DFT results

| Compound | Symmetry | System | Method | Result |
|---|---|---|---|---|
| tetragonal intermetallic Pd2PtAg | P4/mmm | - | PBEsol+SOC | density of states within about 0.2 eV of the Fermi level 1.254 states/eV per atom; mean Fermi velocity 2.609 10⁵ m/s |
| Cr2MoFe | Fm-3m | on the lattice of V2MoFe | DFT-PBEsol | density of states within about 0.2 eV of the Fermi level 1.172 states/eV per atom; spin polarisation near the Fermi level 47.16 %; largest spin moment on one atom 2.063 μB |
| Ni2CuAl2 | P3m1 | - | optB88-vdW | density of states within about 0.2 eV of the Fermi level 0.556 states/eV per atom |
| trigonal ZrPt2Se6 (zirconium platinum selenide) | P-3m1 | at 8 GPa | GFN1-xTB (tight binding) | density of states within about 0.2 eV of the Fermi level 0.741 states/eV per atom |